Calculated properties

Crystal	Theory	Work of separation [J m-2]	Minimum interfacial distance [Å]	Contact potential [eV]
Pm-3m YbIn(100) on I4/mmm In(110)	r2SCAN+rVV10	1.82	3.12	-1.08